According to r2SCAN meta-GGA, monoclinic MgPbHg₆Se₈ (Pm) has a mean distance d_avg of the 4 nearest atoms from the Mg site of 2.604 Å.
At the HISS level, Zr2OsCo (R-3m) (+3% biaxial strain in the (110) plane, other dimensions held) (remark: not the ground state) shows a magnetic moment per atom of 0.0 μB/atom.